single Pb atom on free-standing ML 1H-MoSe2 with a pair of nearest-neighbour vacant Se columns; rev-vdW-DF2 on r2SCAN+rVV10 geometries (remark: not checked against measurements; leaving the opening costs more); energy barrier for passing through the monolayer from the landing site 1.93 eV
lone V adatom on a suspended 1H-MoS2 sheet, one layer thick, where the three S columns around one ring are vacant; HSE06+rVV10 on r2SCAN+rVV10 geometries (remark: not checked against measurements; leaving the opening costs more); energy barrier for passing through the monolayer from the landing site 1.45 eV
system of one F atom and a single unsupported 1H-WSe2 sheet without defects; rev-vdW-DF2 on r2SCAN+rVV10 geometries (remark: r2SCAN+rVV10 missed the one such barrier measured; the atom probably desorbs more easily than it passes; partly strain, at r2SCAN+rVV10's lattice constant); energy barrier for passing through the sheet from the landing site 3.02 eV
single Sn atom on freestanding 1T-HfSe2 monolayer with two Se vacancies at nearest sites on opposite faces; RPBE on r2SCAN+rVV10 geometries (remark: not checked against measurements; may not be converged; the empty opening is metastable; assumes that the spin changes freely; leaving the opening costs more); energy barrier for passing through the monolayer from the landing site 0.33 eV; E_b for penetration through the sheet, from the most stable site 0.31 eV